{"formula": "O6RuSr2Zr", "sg": "I4/m, tetragonal", "case": "+3.6% biaxial strain in (001), no Poisson relaxation", "xc": "r2SCAN meta-GGA", "density of states within about 0.2 eV of the Fermi level [states/eV per atom]": 0.271, "spin polarisation near the Fermi level [%]": -100, "largest spin moment on one atom [μB]": 1.475, "energy relative to the unstrained cell [meV/atom]": 36.58, "mean in-plane stress, positive in tension [GPa]": 11.60}
{"formula": "ordered Ba0.5Sr0.5TaO3", "sg": "Imm2, orthorhombic", "case": "in the unit cell of BaSrRu2O6", "xc": "rSCAN", "density of states within about 0.2 eV of the Fermi level [states/eV per atom]": 0.204}
{"formula": "MoRe", "sg": "P3m1", "case": "at 16 GPa", "xc": "PW91", "density of states within about 0.2 eV of the Fermi level [states/eV per atom]": 1.091, "mean Fermi velocity [10⁵ m/s]": 3.895}
{"formula": "GeHfRh", "sg": "P-62m, hexagonal", "case": "-1% uniaxial strain parallel to [0001]", "xc": "r2SCAN meta-GGA", "density of states within about 0.2 eV of the Fermi level [states/eV per atom]": 0.608, "energy relative to the unstrained cell [meV/atom]": 0.635, "uniaxial stress, positive in tension [GPa]": -1.306}
{"formula": "N5Nb2Ti2V", "sg": "I4mm, tetragonal", "case": "biaxial ε∥ = -1%, (100) plane", "xc": "BLYP", "density of states within about 0.2 eV of the Fermi level [states/eV per atom]": 0.569, "mean in-plane stress, positive in tension [GPa]": -4.393}
{"formula": "GeSiCSn", "sg": "Pmm2", "xc": "DFT (PBE)", "density of states within about 0.2 eV of the Fermi level [states/eV per atom]": 0.288}
{"formula": "BaCu3O4", "sg": "Cmmm, orthorhombic", "xc": "DFT-LDA", "density of states within about 0.2 eV of the Fermi level [states/eV per atom]": 0.371}
{"formula": "C3WZr2", "sg": "I4/mmm, tetragonal", "xc": "AM05", "density of states within about 0.2 eV of the Fermi level [states/eV per atom]": 0.375}